First-principles data

HSE06 predicts that La3Pt2Cu4 (C2/m, #12) has a computed band gap of 0.00 eV.